DFT results

LaAsS3 [Pna2_1] was studied in DFT-HSE06, where its theoretical band gap equals 1.79 eV. Within DFT-r2SCAN, Mg2Ag8Al [Immm] is found to have a theoretical band gap of 0.00 eV. Fe5Sn7 [I4mm] was studied in DFT-r2SCAN, where its theoretical band gap equals 0.00 eV. Within DFT-HSE06, Li4FeTeO6 [C2] is found to have a theoretical band gap of 2.44 eV. SrGa3(BO3)4 [R32] was studied in DFT-HSE06, where its theoretical band gap equals 0.16 eV. Ba2MgSbAs [Cmc2_1] was studied in r²SCAN+rVV10, where its theoretical band gap equals 1.11 eV. Within DFT-HSE06, AsPS3 [Ima2] is found to have a theoretical band gap of 2.55 eV. K2Rh2SnO6 [C2/m] was studied in DFT-r2SCAN, where its theoretical band gap equals 2.14 eV. C14H12ClNO3S [P-1] was studied in DFT-HSE06, where its theoretical band gap equals 4.51 eV. Within DFT-HSE06, La2OSBr2 [Pmc2_1] is found to have a theoretical band gap of 3.58 eV. Within DFT-HSE06, LiCoRuF6 [P-31c] is found to have a theoretical band gap of 2.65 eV. C20H14F4I2N4O2 [P-1] was studied in DFT-HSE06, where its theoretical band gap equals 4.24 eV.